First-principles data

| Compound | Space group | System | Theory | Remark | Result |
|---|---|---|---|---|---|
| alpha-cristobalite GeO₂ | - | - | r2SCAN meta-GGA | - | mh* (harmonic average over directions) 2.702 mₑ |
| tetragonal zinc cadmium mercury telluride (ZnCdHg₂Te₄) | P4̄2m | - | r2SCAN meta-GGA | - | mh* (harmonic average over directions) 0.087 mₑ; mixing energy relative to ZnHg₃Te₄ and ZnCd₃Te₄ in the P4̄3m structure 1.602 meV/atom |
| monoclinic hafnium sulfide (HfS₂) | C2/m | - | GLLB-SC | - | mh* (harmonic average over directions) 0.898 mₑ |
| orthorhombic lithium tin bromide (LiSnBr₃) | Cmc2₁ | atomically thin sheet, layer number N = 1 | DFT-LDA | - | mh* (harmonic average over directions) 0.912 mₑ |
| K4Li2AlGaP4 | I222 | - | WC | doubtful | mh* (harmonic average over directions) 1.635 mₑ |
| rhombohedral tin zirconium oxide (SnZrO₃) | R3̄ | atomically thin sheet, 2-layer stack | r²SCAN+rVV10 | - | mh* (harmonic average over directions) 0.748 mₑ |
| tetragonal InAl₄PSb₄ | I4̄ | - | r2SCAN meta-GGA | - | mh* (harmonic average over directions) 0.238 mₑ |
| monoclinic lead tin telluride (Pb₅SnTe₆) | C2/m | - | DFT (PBEsol) | - | mh* (harmonic average over directions) 0.092 mₑ; Hill shear modulus 27.84 GPa; VRH Young's modulus 69.25 GPa; VRH Poisson's ratio 0.244; polycrystalline longitudinal sound velocity 3.197 km/s |
| Hg4TeSO8 | P2 | - | rev-vdW-DF2 | - | mh* (harmonic average over directions) 0.570 mₑ; mixing energy relative to Hg₂SO₄ and Hg₂TeO₄ in the P2/c structure 7.078 meV/atom |
| monoclinic scandium gallium aluminum nitride (ScGaAl₈N₁₀) | C2/m | - | r²SCAN+rVV10 | - | mh* (harmonic average over directions) 0.578 mₑ |
| trigonal ordered Sc₀.₅In₀.₅N | P3m1 | - | N12 | - | mh* (harmonic average over directions) 0.545 mₑ |
| monoclinic barium calcium oxide (Ba₅CaO₆) | C2/m | - | DFT (PBEsol) | doubtful | mh* (harmonic average over directions) 0.985 mₑ |
| Ge2SnF8 | C2/m | sheet, 3 layers | optB88-vdW | - | mh* (harmonic average over directions) 3.016 mₑ |
| monoclinic tin selenide (SnSe) | P2₁/m | atomically thin sheet, 4-layer stack | DFT (PBEsol) | doubtful: the cells may differ in a second way, such as a distortion that only some of them made, so their differences needn't come from the stated change | mh* (harmonic average over directions) 0.151 mₑ |
| trigonal SbTeBr | P3m1 | atomically thin sheet, 2-layer stack | N12 | - | mh* (harmonic average over directions) 0.891 mₑ |
| Ba4ZnCd3O4S4 | Cm | - | BLYP | doubtful | mh* (harmonic average over directions) 2.950 mₑ |